Calculated properties

chalcopyrite AgAlTe$_2$, temperature: 300, grain: 50, mass of: Al, mass: 92.3 by Boltzmann equation in r2SCAN, with Al's mass set to 92.3 → mean LTC at 300 K and 50 nm grain size from BTE calculations with the r2SCAN meta-GGA after changing one element's atomic mass 0.81 W/(m K)
Sr$_3$BiN (Pm$\bar{3}$m), temperature: 300, grain: 50, mass of: Sr, mass: 40.1 by Boltzmann equation in r2SCAN, with Sr's mass set to 40.1 → mean LTC at 300 K and 50 nm grain size from BTE calculations with the r2SCAN meta-GGA after changing one element's atomic mass 2.59 W/(m K)